Calculated properties

RPBE on rescaled r2SCAN geometries gives a free-standing [100] NW (diameter 0.95 nm) of ruthenium aluminide (RuAl) (No. 221) (longitudinal transport at 300 K, one 16-atom Al8Ru8 unit per period) (remark: not checked against measurements; functionals differ widely on its moments) a ballistic conductance (Fermi level shifted by -0.2 eV) of 13.2 G₀, a ballistic conductance (Fermi level shifted by -0.1 eV) of 12.4 G₀, a ballistic conductance (Fermi level shifted by +0.1 eV) of 12.6 G₀ and a ballistic conductance (Fermi level shifted by +0.2 eV) of 10.7 G₀.

PBEsol gives the non-symmetric 44° grain boundary on (0 1 -3)_1/(0 2 -1)_2 in NiSi of the MnP type (remark: not checked against measurements) a grain boundary energy of 0.95 J/m².

ωB97M-V//ωB97X-D3(BJ) predicts that the gas-phase dissociative electron attachment e⁻ + TeI4 → TeI3 + I⁻ (remark: not checked against measurements) has a thermochemical threshold energy at 0 K of -1.97 eV.

PBE0-D3(BJ) predicts that the gas-phase reaction LaEt3 + H2O → LaEt2(OH) + C2H6 has a magnitude of the transition state's imaginary frequency of 246 cm-1, a O-H distance in the transition state (breaking bond) of 1.086 Å, a La-C distance in the transition state (breaking bond) of 2.586 Å, a C-H distance in the transition state (forming bond) of 1.656 Å and a La-O distance in the transition state (forming bond) of 2.510 Å.